Q: What does PBEsol ΔSCF on r2SCAN+rVV10 geometries give for a C atom (bonded to 3 H and N; one of 2 alike) of intact adsorbed HNMe2 on hydroxylated w-ZnO(0001) with a bridging OH coverage of 5.6 nm⁻² (adsorbed at an areal density of 0.92/nm²) (remark: not checked against measurements; the slab has an unscreened polarization field; a bond of the surface opens)?
A: The C 1s core-level shift (CLS) vs. C bonded to 3 H and N in gas-phase HNMe2 is -1.78 eV.

Task: estimate the HSE06 result for Sn on Ga's site next to interstitial F in InGaZnO4 (P2/m) (with its cations ordered, net spin 1 μB at charge +1 and 0 μB at charge 0) (remark: one vibration describes it poorly; from an extrapolated curve; such barriers missed their lab check, and real ones can be far lower).
Answer: Marcus barrier for conduction-band electron capture by the +1 charge state 0.10 eV, Eb,p (classical, CC diagram, q = 0 before capture) 0.12 eV and Marcus-theory energy barrier to hole capture, initial charge 0 0.15 eV

Task: estimate the HSE06 on r2SCAN geometries result for a Zn atom (bonded to 3 O; to 4 O without the defect; 1.65 Å from the defect) at an O vacancy (charge 0; the missing O was bonded to 1 In and 2 Zn; nearest metals Zn at 1.7 Å, In at 1.8 Å, Zn at 2.3 Å, Zn at 3.4 Å and Zn at 3.5 Å) in amorphous In-Zn-O with In:Zn = 1:1 (remark: such values missed their lab check; a learned potential made the glass; the structure isn't a minimum in HSE06).
Answer: ⁶⁷Zn NQCC (C_Q) 21.5 MHz

Q: What does HSE06 give for fluorine incorporated on the oxygen sublattice complexed with indium incorporated on the hafnium sublattice in monoclinic hafnium oxide (charge-state-specific ground-state geometry) (remark: not checked against measurements)?
A: The relaxation volume for q = -2, EF at the VBM is 7.6 Å^3, the defect relaxation volume in charge state -2 at EF = E_CBM is 7.5 Å^3, the dΔE_f/dε for (001) in-plane biaxial strain (positive in tension), q = -2, εF = 0 at the VBM is -53 meV/% and the dE^f/dε under [100] uniaxial tension, charge state -2, EF = EV is -45 meV/%.

Task: estimate the r2SCAN+rVV10 result for Co_2 cluster on the clean m-ZrO2(-111) surface (most stable cluster geometry obtained, surface reaction not included) (remark: this method missed its lab check; rests on an intact structure that is metastable against reacting with the surface).
Answer: energy per atom to break the cluster up completely into isolated adatoms on the surface 0.67 eV and E_detach (one atom to an isolated adatom) 1.34 eV

Task: estimate the HISS result for Sn on Ga's site with added H near the interface of amorphous SiO2 on β-Ga2O3(-201) (at a depth of 2.6 Å inside the β-Ga2O3, measured from interface 1) (remark: one site in one model; includes a wider rearrangement of the stack; the same calculation in HSE06 missed its lab check).
Answer: ε(+2/0) − E_VBM(β-Ga2O3) 4.37 eV

Q: What does HSE06+rVV10 on r2SCAN+rVV10 geometries give for single Zr atom on free-standing ML 1H-MoTe2 with one empty Te column (adatom at its adsorption site, supercell with 61 sheet atoms)?
A: The E_HOMO vs. vacuum level on the side with the atom is -4.96 eV and the bottom empty electronic level, measured from the vacuum level on the side where the atom sits is -3.69 eV.

Task: estimate the G0W0@ωB97X-D3(BJ)//ωB97X-D3(BJ) result for gaseous C6H5Cl (name: chlorobenzene).
Answer: vertical ionization energy from occupied level 7 (counted from the HOMO, degenerate levels as one) 14.9 eV, vertical ionization energy from occupied level 8 (counted from the HOMO, degenerate levels as one) 15.8 eV, vertical ionization energy from occupied level 9 (counted from the HOMO, degenerate levels as one) 16.1 eV, vertical ionization energy from occupied level 10 (counted from the HOMO, degenerate levels as one) 17.6 eV and vertical ionization energy from occupied level 11 (counted from the HOMO, degenerate levels as one) 19.7 eV

Q: What does DD-PBE0 on HSE06 geometries give for La on Hf's site next to Sc on Hf's site in HfZrO4 (Pc) (polar orthorhombic phase, Hf and Zr in alternate (001) planes, charge -1, spin 1/2, about C1 symmetry, nucleus: O with 1 O at 2.08 Å, 2 Zr at 2.17 to 2.29 Å, 1 Hf at 2.20 Å and 1 Sc at 2.31 Å, 2.08 Å from the atom with the most spin) (remark: this charge is never the stable one)?
A: The a_iso(¹⁷O) is -77.2 MHz, the anisotropic ¹⁷O hyperfine coupling constant b (A∥ = a + 2b) is -65.1 MHz, the CQ(¹⁷O) is -6.43 MHz and the local spin population from Voronoi analysis is 0.401 electrons.

Q: What does ωB97M-V//ωB97X-D3(BJ) give for the gas-phase reaction Zr(N(CH3)2)4 + SiH3NHSiH3 → Zr(N(SiH3)2)(N(CH3)2)3 + HN(CH3)2 (second reactant: a molecular model of an imide bridge; surface modeled: silicon nitride) (remark: not checked against measurements)?
A: The ΔGr at 1 bar and 200 °C is -28.2 kJ/mol, the ΔGr at 1 bar and 300 °C is -27.9 kJ/mol and the ΔGr at 1 bar and 400 °C is -27.7 kJ/mol.

Task: estimate the rev-vdW-DF2 result for IrF(ads) on N-precovered Ir(111) with an N areal density of 3.9 × 10^14 cm⁻² (supercell area of 1.03 nm²).
Answer: sum of net atomic Bader charges over the adsorbate -0.08 e, change in surface work function after adsorption 0.37 eV and ω_max of the adsorbate (harmonic) 626 cm⁻¹

Task: estimate the HSE06 result for carbon incorporated on the oxygen sublattice complexed with interstitial potassium in quartz (silica) (No. 154) (charge +1, spin 1, about C1 symmetry, nucleus: O with 2 Si at 1.61 to 1.62 Å, 2.77 Å from the atom with the most spin).
Answer: a_iso(¹⁷O) -2.08 MHz, anisotropic ¹⁷O hyperfine coupling constant b (A∥ = a + 2b) -2.53 MHz, CQ(¹⁷O) -5.20 MHz, quadrupolar asymmetry parameter ηQ 0.24, local spin population from Voronoi analysis 0.033 electrons and l = 0 projected spin population in the atom's PAW sphere 0.001 electrons

Task: estimate the harmonic transition-state theory on optB88-vdW//rev-vdW-DF2 result for I loss from AlI3* to give AlI2* and I* on the Al-terminated (110) facet of Al3Ta already carrying 17.9 Ta adatoms per nm² (supercell area of 1.4 nm²) (remark: the same calculation in rev-vdW-DF2 missed its lab check on clean surfaces' barriers; may be too fast, as any rise to the separated fragments isn't counted; further bonds break past the saddle).
Answer: reactive sticking coefficient at 300 °C (log10) 0.0

Q: What does r2SCAN give for an O atom (bonded to 3 In and 1 Zn; 3.24 Å from the defect) at an O vacancy with one H 2.0 Å away (charge -1; as H on metal; the missing O was bonded to 3 In; the metals nearest to the vacant site are In at 1.7 Å, In at 1.7 Å, In at 2.2 Å, Ga at 3.6 Å and Ga at 3.6 Å) in a-In–Ga–Zn–O with cation ratio In:Ga:Zn = 3:1:2 (remark: such values missed their lab check; a learned potential made the glass; metals trap two of the electrons, and in HSE06 such forms are almost never as stable as charge +1)?
A: The ¹⁷O quadrupole coupling C_Q (eQV_zz/h) is 1.77 MHz and the ηQ is 0.51.

Task: estimate the G0W0@ωB97X-D3(BJ)//ωB97X-D3(BJ) result for gaseous AsFCl (name: chlorofluoroarsenic) (remark: not checked against measurements).
Answer: vertical ionization energy from occupied level 13 (counted from the HOMO, degenerate levels as one) 36.7 eV

Q: What does r2SCAN-D4//ωB97X-D3(BJ) give for the exchange reaction IrCl3(g) + SiH(CH3)3(g) → IrHCl2(g) + SiCl(CH3)3(g) (remark: not checked against measurements; strong spin-orbit coupling is left out)?
A: The ΔHr(T = 298 K) is -132.1 kJ/mol.